Computed values

* lanthanum yttrium oxide LaYO3 (#11): MACE-MPA-0 (machine-learned potential) atomic volume 19 Å³ per atom
* Y5AsSb4 (I4/mmm): GGA-PBEsol lowest optical phonon frequency at Γ (imaginary shown as negative) 38.21 cm^-1
* BeZnS2 (Pmn21): r²SCAN heat of formation -1.1 eV atom⁻¹
* Y-Ni-In compound YNi2In (#166): GGA-PBEsol C13 56.06 GPa, C33 61.73 GPa, C44 41.58 GPa, intraband plasma frequency ωp (isotropic average) 5.439 eV, in-plane Drude plasma frequency 6.005 eV, intraband plasma energy for polarisation parallel to the c axis 4.077 eV
* hafnium vanadium silicide HfVSi (#129): GGA-PBEsol heat of formation -0.8 eV atom⁻¹
* ZrSn2Se4Te2 (P3m1): r2SCAN+rVV10 electronic density of states near the Fermi level (within about 0.2 eV) 0.140 states/eV per atom
* c-Zr3N4, (110) biaxial strain, ε = +1%: DD-RSH-CAM theoretical min. direct gap 1.509 eV [expt.: unstrained Zr3N4 (cubic Th3P4 type, I-43d): band gap = 1.6 eV (direct; spectroscopy combined with theory, soft X-ray spectroscopy)]
* calcium magnesium tin oxide CaMgSn2O6 (#146): GGA-PBEsol bulk modulus K 136 GPa
* ordered MgBe2S1.5Se1.5 (#156): GGA-PBEsol bulk modulus K 71 GPa
* Hg6S5Se (#160): PET-OMAD-S (machine-learned potential) (remark: without LO-TO splitting) ω_max(Γ) 280 cm^-1
* nickel palladium gold antimonide NiPdAu2Sb8 (#139): HSE lowest optical phonon frequency at Γ (imaginary shown as negative) 52.60 cm^-1
* chalcopyrite CuBSe2 (#122): HSE heat of formation -0.2 eV atom⁻¹
* yttrium silver telluride YAgTe2 (#164): r²SCAN me* 0.55 mₑ
* titanium silicide Ti2Si3 (#194): HSE atomic volume 16 Å³ per atom
* hafnium zinc nitride Hf2ZnN (#12): HSE12s electronic density of states near the Fermi level (within about 0.4 eV) 0.310 states/eV per atom
* Cd2BeSeTe2 (#44): GGA-PBEsol heat of formation -0.4 eV atom⁻¹
* Mg2PSb3 (Cmc21): HSE atomic volume 31 Å³ per atom
* MgCdZnTe2Se (#5): r²SCAN heat of formation -0.8 eV atom⁻¹
* ordered Mg0.2Cd0.8Se (#160): N12-SX theoretical bandgap energy 1.8 eV
* ordered Mg0.8Zn0.2S (#160): AM05 direction-averaged hole mass mh (harmonic mean) 0.642 mₑ
* Be2Mg2OTe3 (P-4m2): MACE-MPA-0+D3(BJ) (machine-learned potential) atomic volume 21 Å³ per atom
* magnesium zinc oxide MgZn5O6 (#164), +1% strain applied along the [0001] axis: LDA theoretical min. direct gap 1.271 eV
* rubidium gold iodide Rb2AuI (#160): r²SCAN (remark: doubtful) direction-averaged hole mass mh (harmonic mean) 4.275 mₑ
* yttrium indium selenide YInSe3 (#62): HSE theoretical bandgap energy 1.7 eV
* lanthanum yttrium iron carbide LaY3Fe4C4 (#107): vdW-DF3-opt1 atomic volume 15 Å³ per atom
* Ta-W compound Ta5W (#164), at p = 8 GPa: HSE theoretical bandgap energy 0.0 eV
* Ca-Pt-Ag compound Ca6PtAg (#38), under uniaxial strain of +2.25% in the [010] direction, other dimensions fixed: HSE12+SOC electronic density of states near the Fermi level (within about 0.2 eV) 0.541 states/eV per atom, E_strain 2.381 meV/atom, σ (uniaxial, tension positive) 0.967 GPa
* CsK2InCl6 (R3), -2% biaxial strain in the (0001) plane: B3PW91 theoretical bandgap energy 5.5 eV
* Ga2TeSe (P-6m2): r2SCAN+D3(BJ) direction-averaged hole mass mh (harmonic mean) 0.228 mₑ
* Ga3PSb2 (#156): r²SCAN heat of formation -0.3 eV atom⁻¹
* NbPO5 (P4/nmm): r²SCAN theoretical bandgap energy 3.7 eV
* ordered HgIn0.5Al0.5I2 (#1): r²SCAN (remark: doubtful) me* 0.45 mₑ